Computed values

r2SCAN run on Nb-Pt-Au compound NbPtAu (space group No. 107), (001) surface plane finished: surface energy = 0.93 J/m²
PBE run on Th₅Ge₂S₃ (110) (space group No. 139) finished: surface energy = 0.77 J/m²
r2SCAN+rVV10 run on BaPd2Ge2 (space group I4/mmm), (001) surface finished: surface energy = 0.95 J/m²
PBE run on rock salt LuTe (100) finished: surface energy = 0.17 J/m²
r2SCAN+rVV10 run on Pa2Mo (space group I4/mcm), (110) surface finished: surface energy = 1.93 J/m²
r2SCAN+rVV10 run on InPS₄ (001) (space group No. 82) finished: surface energy = 0.59 J/m²
r2SCAN+rVV10 run on Pa3Al (space group I4/mmm), (110) surface finished: surface energy = 2.02 J/m²
r2SCAN+rVV10 run on ordered Ga₀.₃₇₅Al₀.₆₂₅ (110) (space group No. 229) finished: surface energy = 0.93 J/m²
r2SCAN run on Nd3Cu4Ge4 (space group Immm), (121) surface finished: surface energy = 1.19 J/m²
r2SCAN+rVV10 run on Ba₂ThN₂ (barium thorium nitride) (space group No. 164), (0001) surface plane finished: surface energy = 0.48 J/m²
r2SCAN run on Re₃As₇ (rhenium arsenide) (space group No. 229), (110) surface plane finished: surface energy = 0.95 J/m²
PBE run on Th-Sn compound Th₁₀Sn₇ (space group No. 162), (0001) surface plane finished: surface energy = 1.04 J/m²
r2SCAN run on PrNiH₃ (praseodymium nickel hydride) (space group No. 63), (100) surface plane, spin-unpolarized finished: surface energy = 1.10 J/m²
r2SCAN run on Ta₆CN₂ (101̄0) (space group No. 162) finished: surface energy = 3.03 J/m²
r2SCAN+rVV10 run on Li-Ra-Pt-Al compound LiRaPt₂Al₂ (space group No. 164), (011̄1) surface plane finished: surface energy = 0.95 J/m²
r2SCAN+rVV10 run on HfSiS₄ (001) (space group No. 12) finished: surface energy = 0.13 J/m²